When a surface O atom (bonded to Si; accepting an H bond from N, accepting an H bond from O; level with the adsorbate-free surface's top heavy atom) beside reacted HNEt2 (turned into C4H12N (with H from the slab, with no bond to the surface)) on OH-terminated α-quartz SiO₂(0001) with 9.7 OH nm⁻² as geminal silanols (coverage 0.70 per nm²) is calculated with r2SCAN+rVV10 (remark: other products may be lower), the bond length O-Si is 1.59 Å, the hydrogen-bond length from H to its acceptor (accepted from O) is 1.49 Å and the hydrogen-bond length from H to its acceptor (accepted from N) is 1.36 Å.